RuOF4* + Si* → RuOF3* + SiF* on Ru(0001) was studied in optB88-vdW//rev-vdW-DF2 (remark: the same calculation in rev-vdW-DF2 missed its lab check), where its transition-state energy relative to the separately adsorbed reactants equals 0.41 eV.

Within RPBE//rev-vdW-DF2, the reaction HF* + O* → OH* + F* on Mo(321) is found to have a transition-state energy relative to the separately adsorbed reactants of 0.15 eV.